## ordered BaZr0.5Ti0.5S3 [P21/c, No. 14]
r²SCAN+rVV10 results
hydrogenic acceptor binding energy: 11.7 meV
effective Bohr radius of a hydrogenic acceptor: 16.5 Å
shallow-donor binding energy in the hydrogenic effective-mass approximation: 20.9 meV
donor Bohr radius: 9.9 Å
ε_static (point-charge screening): 37.8

## Y2Zr6P9 [P-31m, No. 162]
r2SCAN meta-GGA results
crystallographic density Dx: 4.74 g/cc
E_hull (compound itself excluded from the hull): 60 meV per atom
crystal binding energy relative to isolated atoms: 5.77 eV/atom
DOS at the Fermi level: 0.30 per eV per atom

## Cd2SiTe4 [I-4, No. 82], (1 1 0) surface
r²SCAN+rVV10 results
remark: from the mean of two faces 0.3 eV apart; about 0.5 eV less on a face of like energy
IE (semilocal DFT): 5.67 eV
electron affinity (semilocal DFT): 4.14 eV

## Hf2TaW3 [P-3m1], (0001) surface
r2SCAN meta-GGA results
specific surface energy: 2.54 J m⁻²